DFT results

ordered SnSi1.5Ge0.5C2 (P1)
functional: DFT-PBE
formation energy: 0.4 eV per atom

Ge2Sb4Se3Te5 (Cm)
functional: HSE06@PBE
calculated smallest direct gap: 0.682 eV

W2Mo(001) surface (I4/mmm), thickness t = 9.4 Å
functional: DFT (r2SCAN)
work function: 4.1 eV

ordered Hf0.25Zr0.75O2 (P1)
functional: TPSS
remark: doubtful: it includes the strain energy of another functional's geometry
energy of mixing from HfO2 and ZrO2 in the P21/c structure: 0.626 meV/atom

ordered W0.5Mo0.5SSe (Cm), neutral antisite Mo on the W sublattice (next to 2 S and 4 Se), 24-atom supercell, referenced to the pure elements
functional: DFT (LDA)
remark: doubtful: it includes the strain energy of another functional's geometry
formation energy: -0.3 eV

L10 NiFe (P4/mmm)
functional: revPBE
density of states within about 0.2 eV of the Fermi level: 0.624 states/eV per atom
mean Fermi velocity: 4.769 10⁵ m/s
spin polarisation near the Fermi level: -45.27 %
largest spin moment on one atom: 2.669 μB
measured: Fe0.5Ni0.5 (alloy, Fm-3m): ordered moment 2.6 μB (for Fe, neutron diffraction and magnetometry)

PdNi (P-6m2), (11-20) surface, 5.4 Å film
functional: DFT-PBE
surface energy: 1.6 J/m²

CaZn2Sb2(11-20) surface (P-3m1), thickness t = 6.6 Å
functional: DFT-PBEsol
mean distance to the nearest neighbour: 2.734 Å
distance between the film's outermost nuclei: 4.843 Å
shortest distance between two atoms: 2.625 Å

ordered In0.5Ga0.5N(11-20) surface (R3m), thickness t = 5.1 Å
functional: MACE-MPA-0+D3(BJ) (machine-learned potential)
surface energy: 1.6 J/m²

MoSi2-type Ti2Pd (I4/mmm), (110) surface, 6.6 Å film
functional: DFT (LDA)
work function: 3.9 eV

SnSi5C6 (R3), substitutional Bi impurity at the Sn site, 1/4 substitution
functional: revPBE
remark: doubtful: the moment doesn't fit the electron count, so bands are partly filled on this k-mesh
net spin moment of the cell: 0.776 μB
largest spin moment on one atom: 0.121 μB

MoRu (P-6m2), (11-20) surface, 6.9 Å film
functional: DFT-PBE
density of states within about 0.2 eV of the Fermi level: 1.214 states/eV per atom